1. pristine Ta(110), S atom (in FS; bonded to F, and to 4 Ta of the surface) of reacted SF6 (split into FS (on Ta) and 5 × F (on Ta)), coverage 0.81 per nm²: r²SCAN on r²SCAN+rVV10 geometries (remark: other products may be lower) Bader atomic charge q(S) in the electronic ground state -0.52 e, final-state partial charge on S from Bader analysis, including the charge of the core hole -0.51 e, adsorbate's uptake of Bader electrons in response to core ionisation (overstates the charge transfer) 0.92
2. aqueous conversion of [WO(C6H6O7)(OH)(H2O)] (distorted octahedral, doublet, ligand bound by 1 alcohol OH and 2 carboxyl O, protonated at carboxyl O and coordinated alcohol O) to [WO(C6H7O7)(OH)2] (octahedral, doublet, ligand bound by 1 alcohol OH and 2 carboxyl O, protonated at carboxyl O ×2 and coordinated alcohol O), balanced by liquid water; ligand, in any protonation state: citrate: LC-ωPBE-D3(BJ)/SMD//B3LYP-D4 with no outer waters (remark: not checked against measurements) ΔG⦵ at 25 °C 17.0 kJ mol⁻¹
3. zinc-blende GaAs (F-43m), Zn on Ga's site next to a vacancy of As, net spin 1 μB at charge +1 and 0 μB at charge 0, in a metastable form at charge 0: r²SCAN (remark: one charge is never the lowest (negative U); one charge would lose its carrier to a band; such values missed their lab check) structural relaxation energy of the q = 0 state from the atomic positions of the q = +1 state 0.67 eV
4. the reaction TiF4(g) + 12 SiH2I2(g) → TiSi2(s) + 6 SiI4(g) + 4 SiH3F(g) + 6 H2(g): RPBE//rev-vdW-DF2 (remark: this method missed its lab check, putting depositions too far uphill) electronic contribution to the reaction energy 0.99 eV, Gibbs free energy change at 200 °C for gaseous reactants and products each at 1 bar 0.35 eV, Gibbs free energy change at 300 °C for gaseous reactants and products each at 1 bar 0.24 eV, Gibbs free energy change at 400 °C for gaseous reactants and products each at 1 bar 0.12 eV
5. the aqueous cleavage of the Ge-Ge bond of Ge(OGeH3)3-GeH3 (a cluster model of germanium under its native oxide) by HF2⁻, 3 further explicit waters, etchant at 1 mol/L, associative path: r²SCAN-D4/SMD//B3LYP-D4 (remark: this method missed its lab check; the change with temperature is unreliable; rough, as its top isn't a saddle; ωB97M-V's barriers for Ge and SiGe are far above those from measured etch rates) log10 of the reaction rate per bond in 1/s from the Eyring equation at 80 °C with 1 M etchant -9.4
6. [Au(C3H4N2)(H2O)3]^3+ + C3H4N2 <=> [Au(C3H4N2)2(H2O)2]^3+ + H2O (aqueous), ligand, in any protonation state: imidazole: ωB97M-V/C-PCM//B3LYP-D4 with no outer waters (remark: the same calculation in ωB97M-V/SMD missed its lab check) log K for binding at 25 °C 25.5
7. a 3-atom Mg cluster on bare WC(0001), ending in W, lowest form found, unreacted with the surface: r²SCAN+rVV10 (remark: this method missed its lab check; a much lower form may have been missed; the program warned about an electronic state; the heaped form may be barely stable, or a saddle) island binding energy per atom with respect to well-separated adatoms (> 0 if bound) 0.16 eV, detachment energy of one atom to an isolated adatom 0.31 eV, excess energy per atom relative to the bulk metal -0.33 eV, cluster binding energy per atom with respect to atoms in vacuum (> 0 if bound) 2.14 eV
8. MgO (Fm-3m), Al on Mg's site next to N on O's site, charge +1, spin 1/2, about C2v symmetry, nucleus: O with 6 Mg at 2.08 to 2.11 Å, 3.01 Å from the atom with the most spin, mean of 2 alike: r²SCAN on HSE06 geometries C_Q(¹⁷O) 0.40 MHz, net unpaired spin inside the atomic Voronoi polyhedron -0.002 electrons